compound, space group, case, functional, remark, result
tetragonal Si₇C, I-42m, -, PBEsol, without LO-TO splitting, ω_max(Γ) 699 cm^-1
orthorhombic Zn₃STe₂, Cmc2₁, -, r2SCAN, -, heat of formation -0.68 eV per atom
cubic Nb₆RhPt, Pm-3, -, r2SCAN, -, heat of formation -0.40 eV per atom
rhombohedral YLuPdZnO₆, R3, -, HSE06, -, computed VBM–CBM gap 3.37 eV
tetragonal Sr₂GeO₄, I4/mmm, -1% (001) biaxial strain, HSE06, -, computed smallest valence-to-conduction band gap at the same k-point 5.082 eV
LaPtAsO6, P312, -, HISS, -, computed smallest valence-to-conduction band gap at the same k-point 5.463 eV; Voigt–Reuss–Hill shear modulus 70.16 GPa; VRH Young's modulus 186.3 GPa; elastic tensor component C11 320.9 GPa; elastic tensor component C12 170.8 GPa; elastic tensor component C13 116.9 GPa
orthorhombic Si₄C₃Ge, Pmm2, at 12 GPa, PBEsol, -, density of states within about 0.2 eV of the Fermi energy 0.099 states/eV per atom
BaPb2SnTe4, P4/mmm, -, r2SCAN, -, computed smallest valence-to-conduction band gap at the same k-point 1.040 eV